Simulation summary

transition-state theory on rev-vdW-DF2//r2SCAN+rVV10 gives the reaction [C4H10O3Si]H* + Ru(EtCp)2 → [C4H10O3Si]Ru(EtCp)* + EtCpH (Ru(EtCp)2 = bis(ethylcyclopentadienyl)ruthenium) at a full inhibitor layer of butyltrihydroxysilane (bound by Si(nBu)(OH)3 → SiC4H11O3* + H*; 2.8 per nm²), less one molecule per cell, on methylated amorphous SiO2 (a model of SiOCH), with 2.8 Si-CH3 and 1.4 OH per nm² (1.45 nm² cell, gas at 10 Pa) (remark: not checked against measurements; one patch of a glass that a learned potential made; the separated products may be too high; the slab may have a lower form; with estimated vibrations) a kB T² d ln k_des/dT for the gaseous product at 250 °C of 1.19 eV and a log10 k in s⁻¹ for the product desorption step at 250 °C of 7.8.